Computed values

1. Ge2SiN4 (R3m), Al(Si) (6-fold site), 1-in-4 replacement: DFT (PBEsol) substitution energy 1.08 eV
2. Ga2AlAs3 (P3m1), Bi(As) (next to 4 Ga), 1-in-12 replacement: DFT (PBE) substitution energy 1.21 eV
3. WMoTe4 (P21/m), Cl(Te) (site 3 of 4), 1-in-16 replacement: SevenNet-l3i5 (machine-learned potential) (remark: doubtful: it includes the strain energy of another functional's geometry) substitution energy -0.51 eV
4. SiC (P3m1), Sb(Si) (site 2 of 5), 1-in-20 replacement: DFT (PBE) (remark: doubtful: it includes the strain energy of another functional's geometry) substitution energy 4.68 eV
5. PbSi5 (P3m1), Ga(Pb), 1-in-4 replacement: DFT (LDA) (remark: doubtful: it includes the strain energy of another functional's geometry) substitution energy -1.17 eV
6. HfZrTiN3 (P3m1), B substituting for N (next to 3 Hf and 3 Zr), 1 in 12: MACE-MPA-0 (machine-learned potential) substitution energy 1.98 eV
7. SnSiO4 (P21), P(O) (site 1 of 4), 1-in-16 replacement: DFT (r2SCAN) (remark: doubtful: it includes the strain energy of another functional's geometry) substitution energy 4.97 eV
8. Sn3Si3CGe5 (P3m1), Sb(Ge) (site 3 of 5), 1-in-15 replacement: DFT (PBE) (remark: doubtful: it includes the strain energy of another functional's geometry) substitution energy 0.83 eV
9. Sr2MgB2S6 (C2/m), N substituting for S (3-fold site), 1 in 18: DFT (PBEsol) substitution energy 1.52 eV
10. Ca3Ga8 (C2/m), Sn substituting for Ga (site 2 of 4), 1 in 24: DFT (LDA) (remark: doubtful: it includes the strain energy of another functional's geometry) substitution energy 0.19 eV
11. In2GaAlAs4 (R3m), Hg(Ga), 1-in-4 replacement: PET-OMAD-S+D3(BJ) (machine-learned potential) substitution energy 1.12 eV
12. ZnIn2S4 (I41/amd), Li substituting for Zn, 1 in 4: DFT (PBE) (remark: doubtful: it includes the strain energy of another functional's geometry) substitution energy 0.01 eV
13. Cu4SnP10 (R3m), O substituting for P (site 1 of 4), 1 in 20: DFT (LDA) (remark: doubtful: it includes the strain energy of another functional's geometry) substitution energy -0.66 eV
14. Al4Se3S (P3m1), Ge(Al) (site 4 of 4), 1-in-16 replacement: PBE+D3(BJ) substitution energy 1.54 eV
15. CoNiSi4 (R-3m), Ag(Co), 1-in-4 replacement: PET-OMat-S (machine-learned potential) substitution energy 3.44 eV
16. Li3PSe4 (I-42m), Zn(Li) (site 2 of 2), 1-in-12 replacement: SevenNet-l3i5 (machine-learned potential) substitution energy 0.95 eV
17. WSSe, Br(S) in a sheet, 1-in-12 replacement: DFT (PBE) (remark: doubtful: it includes the strain energy of another functional's geometry) substitution energy 2.09 eV
18. In4P3As (Pm), N(P) (site 3 of 3), 1-in-12 replacement: DFT (PBE) substitution energy 1.38 eV
19. LaYNb2O8 (C2), Ti substituting for Nb (site 2 of 2), 1 in 4: DFT (LDA) substitution energy 1.74 eV
20. 2H-MoS2 (P63/mmc), Sc substituting for Mo, under +0.75% of biaxial strain in the (0001) plane, 1 in 8: PBE+D3(BJ) substitution energy 0.67 eV
21. HfSiC2 (Cm), Sc substituting for Hf (site 1 of 2), under -1.5% of biaxial strain in the (11-20) plane (on the ordered crystal's own axes), 1 in 8: DFT (PBE) substitution energy 0.98 eV
22. ThGeSe (I4/mmm), In substituting for Ge, 1 in 10: DFT (PBEsol) (remark: doubtful) substitution energy 0.92 eV
23. Ga2AlAsSb2 (P3m1), Sn(Al), 1-in-4 replacement: DFT (PBEsol) (remark: doubtful) substitution energy 0.81 eV
24. HfZrO4 (Pmn21), Ti(Zr), 1-in-4 replacement: DFT (PBE) (remark: doubtful: it includes the strain energy of another functional's geometry) substitution energy 1.52 eV